Formula; Symmetry; Functional; Result
Li6PaO6; R-3m, rhombohedral; DFT-HSE06; calculated energy band gap 0.00 eV
Y2TiIr2; C2/c; DFT-r2SCAN; "nearest-neighbour bond length d(Ti–Ir) 2.50 angstrom; nearest-neighbour bond length d(Y–Ir) 2.98 angstrom"
Au5Ga2Al2; P-1, triclinic; DFT-r2SCAN; "Im ε_inter at ħω = 3 eV 13; Im ε_inter at ħω = 5 eV 4.6"
TlIn2Br2Cl; I4/mmm, tetragonal; r2SCAN+rVV10; "principal component of the electric field gradient at the bromine site -0.24 ×10²¹ V/m²; bromine electric field gradient (EFG) asymmetry parameter 0.00; magnitude of CQ(Br) 1.82 MHz; highest Br NQR frequency 0.910 MHz; principal component of the electric field gradient at the chlorine site 0.072 ×10²¹ V/m²; chlorine electric field gradient (EFG) asymmetry parameter 0.00"
K2CrPu3O12; C2/m, monoclinic; r2SCAN shifted to the HSE06 gap; "long-wavelength refractive index 2.35; high-frequency relative permittivity 5.53; n(589 nm) 2.95; Δn (long-wavelength limit) 0.142; birefringence at 589 nm 0.478; E_onset (direct absorption, α = 1/μm) 2.08 eV"
Sr2Y2Ge2O; I4/mmm; DFT-r2SCAN; "Re εr at 633 nm wavelength 5.6; imaginary permittivity ε″ at 633 nm 12"
Y3Sb2Se; Immm, orthorhombic; r2SCAN+rVV10; "principal component of the electric field gradient at the antimony site -0.78 ×10²¹ V/m²; antimony electric field gradient (EFG) asymmetry parameter 0.45; magnitude of CQ(Sb) 10.3 MHz; highest Sb NQR frequency 2.97 MHz; principal component of the electric field gradient at the selenium site -1.86 ×10²¹ V/m²; selenium electric field gradient (EFG) asymmetry parameter 0.70"
La3ScSb2; Immm; r2SCAN+rVV10; "reflection dip wavelength λ_dip 580 nm; reflectivity at the dip 36 %"